Formula & Symmetry & Method & Remark & Energy of mixing from YScTa2O8 and YLuTa2O8 in the C2 structure [meV/atom] \\
\hline
Ta$_{4}$ScLuY$_{2}$O$_{16}$ & No. 5 & PBE & doubtful: it includes the strain energy of another functional's geometry & 1.199 \\